[r2SCAN with spin–orbit coupling] Rb3Sb2Br9 (No. 164): σ_aa/τ at zero doping and T = 900 K = 6.9e-05 ×10¹⁸ per Ω m s, intrinsic c-axis conductivity per unit relaxation time (σ_c/τ) at T = 900 K = 0.00011 ×10¹⁸ per Ω m s
[HSE] Ga2TeS4 (No. 87), Ga 2p3/2 core-level photoemission: core-level binding energy referenced to the VBM = 1113.79 eV
[PBEsol+U] RhF4 (Fdd2): static relative permittivity = 5
[r2SCAN and r2SCAN+rVV10] SeF (No. 1): high-frequency dielectric constant ε_∞ = 4.55, ε_ion = 1.34, real part of the refractive index = 2.13, birefringence δ = 0.745, below-bandgap Fresnel reflectance = 0.131, high-frequency polarizability α_∞ = 5.25 Å³ per formula unit
[r2SCAN with spin–orbit coupling] Au3AsS3 (No. 161), holes in the valence band: Seebeck coefficient at 300 K and a carrier concentration of 1e+18 cm⁻³ = 557 uV/K, Seebeck coefficient at 300 K and a carrier concentration of 1e+19 cm⁻³ = 361 uV/K, Seebeck coefficient at 300 K and a carrier concentration of 1e+20 cm⁻³ = 189 uV/K, Seebeck coefficient at 300 K and a carrier concentration of 1e+21 cm⁻³ = 88 uV/K
[r2SCAN+U] ZnCrVO4 (No. 74): energy above the ground-state hull = 5 meV atom⁻¹, D_calc = 5.26 g/cm^3
[r2SCAN and r2SCAN+rVV10] Cd3Se2S (Cc): static relative permittivity = 10
[r²SCAN] CdZnSi2P4 (No. 82), 300 K: median free path of the heat carriers = 410 nm, median heat-carrier speed = 3.2 km s⁻¹, median τ of heat-carrying phonons = 94 ps
[r²SCAN] Tm2CuB4O10 (No. 14): one-dimensional r.m.s. amplitude of vibration of thulium atoms at 298 K = 0.058 Å, one-dimensional r.m.s. amplitude of vibration of copper atoms at 298 K = 0.067 Å, one-dimensional r.m.s. amplitude of vibration of boron atoms at 298 K = 0.059 Å, one-dimensional r.m.s. amplitude of vibration of oxygen atoms at 298 K = 0.065 Å
[r²SCAN] magnesium metatitanate (No. 2), 600 K: median free path of the heat carriers = 21 nm, median heat-carrier speed = 3.7 km s⁻¹, median τ of heat-carrying phonons = 5.1 ps
[r2SCAN+U] MgCoGaO4 (No. 91): root mean square atomic displacement (Mg, ∥ c, 298 K) = 0.065 Å, rms displacement of Mg perpendicular to c at 298 K = 0.064 Å, root mean square atomic displacement (Co, ∥ c, 298 K) = 0.049 Å, rms displacement of Co perpendicular to c at 298 K = 0.049 Å, root mean square atomic displacement (Ga, ∥ c, 298 K) = 0.057 Å, rms displacement of Ga perpendicular to c at 298 K = 0.056 Å
[HSE06 with spin–orbit coupling] orthorhombic dibarium silicate (No. 62), holes in the valence band: Seebeck coefficient at 600 K and a carrier concentration of 1e+18 cm⁻³ = 808 uV/K, Seebeck coefficient at 600 K and a carrier concentration of 1e+19 cm⁻³ = 610 uV/K, Seebeck coefficient at 600 K and a carrier concentration of 1e+20 cm⁻³ = 411 uV/K, Seebeck coefficient at 600 K and a carrier concentration of 1e+21 cm⁻³ = 212 uV/K